r2SCAN meta-GGA gives AlB2-type BaGa2 (P6/mmm) a density of 5.310 g/cm³, a mean distance to the nearest neighbour of 2.903 Å and a mean distance from Ga to its 3 nearest neighbours of 2.546 Å.
r2SCAN meta-GGA predicts that Al5CuTi (P4/mmm) has a density of 3.731 g/cm³, a mean distance to the nearest neighbour of 2.559 Å, a lattice constant a of 4.096 Å, a lattice constant c of 6.535 Å and a mean distance from the Cu site to its 8 nearest neighbours of 2.468 Å.
r2SCAN meta-GGA gives C5V3W2 (P-6m2) a density of 9.905 g/cm³, a mean distance to the nearest neighbour of 2.135 Å, a lattice constant a of 2.875 Å, a lattice constant c of 13.60 Å and a mean distance from the V site to its 6 nearest neighbours of 2.127 Å.
r2SCAN meta-GGA gives Se6Si3Sn2 (C2) a density of 4.977 g/cm³, a mean distance to the nearest neighbour of 2.542 Å, a lattice constant a of 6.564 Å, a lattice constant b of 13.03 Å, a lattice constant c of 6.723 Å and a β of the conventional cell of 112.6 °.
r2SCAN meta-GGA gives BaSrO2 (Pmma) a density of 5.651 g/cm³, a mean distance to the nearest neighbour of 2.664 Å, a mean distance from Ba to its 6 nearest neighbours of 2.665 Å and a mean distance from Sr to its 6 nearest neighbours of 2.665 Å.
r2SCAN meta-GGA gives CrGe2 (P6222) a density of 8.024 g/cm³, a mean distance to the nearest neighbour of 2.564 Å, a lattice constant a of 4.640 Å, a lattice constant c of 6.568 Å and a mean distance from the Ge site to its 10 nearest neighbours of 2.635 Å.
r2SCAN meta-GGA gives LuInF4 (C2/c) a density of 5.701 g/cm³, a mean distance to the nearest neighbour of 2.176 Å, a lattice constant a of 13.57 Å, a lattice constant b of 5.441 Å, a lattice constant c of 6.016 Å and a β of the conventional cell of 106.4 °.
r2SCAN meta-GGA gives GaHfPd (P-6m2) a density of 11.61 g/cm³, a mean distance to the nearest neighbour of 2.676 Å, a lattice constant a of 4.393 Å, a lattice constant c of 3.036 Å and a mean distance from the Hf site to its 14 nearest neighbours of 2.967 Å.
r2SCAN meta-GGA gives Lu3N2 (R-3m) a density of 11.10 g/cm³, a mean distance to the nearest neighbour of 2.327 Å, a lattice constant a of 3.369 Å, a lattice constant c of 25.23 Å and a mean distance from the Lu site to its first shell of neighbours of 2.353 Å.
r2SCAN meta-GGA gives Cl4HgPb2 (C2/m) a density of 4.938 g/cm³, a mean distance to the nearest neighbour of 2.902 Å, a lattice constant a of 16.40 Å, a lattice constant b of 4.339 Å, a lattice constant c of 7.809 Å and a β of the conventional cell of 113.6 °.
r2SCAN meta-GGA predicts that Cd2Cu2MgSr (P-3m1) has a density of 5.824 g/cm³, a mean distance to the nearest neighbour of 2.820 Å, a lattice constant a of 4.543 Å, a lattice constant c of 7.398 Å and a mean distance from the Cd site to its 7 nearest neighbours of 2.798 Å.
r2SCAN meta-GGA gives IrNa4O4 (C2/m) a density of 4.559 g/cm³, a mean distance to the nearest neighbour of 2.106 Å, a lattice constant a of 8.039 Å, a lattice constant b of 5.828 Å, a lattice constant c of 5.569 Å and a β of the conventional cell of 103.6 °.
HSE06 hybrid DFT predicts that Au2InLaO4 (P-3m1) has a density of 8.596 g/cm³, a mean distance to the nearest neighbour of 2.090 Å, a lattice constant a of 3.623 Å, a lattice constant c of 12.09 Å and a mean distance from the Au site to its 2 nearest neighbours of 2.015 Å.
r2SCAN meta-GGA predicts that OsPSb (Pmn21) has a density of 10.50 g/cm³, a mean distance to the nearest neighbour of 2.439 Å, a lattice constant a of 3.095 Å, a lattice constant b of 5.555 Å, a lattice constant c of 6.311 Å and a mean distance from the P site to its 4 nearest neighbours of 2.423 Å.
r2SCAN meta-GGA predicts that BCTa2 (P-6m2) has a density of 11.70 g/cm³, a mean distance to the nearest neighbour of 2.173 Å, a lattice constant a of 3.763 Å, a lattice constant c of 4.454 Å and a mean distance from the B site to its 4 nearest neighbours of 2.186 Å.
r2SCAN meta-GGA predicts that Ta3Pt4Cu (Pmmm) has a density of 18.49 g/cm³, a mean distance to the nearest neighbour of 2.776 Å, a lattice constant a of 3.943 Å, a lattice constant b of 4.019 Å, a lattice constant c of 7.860 Å and a mean distance from the Pt site to its first shell of neighbours of 2.937 Å.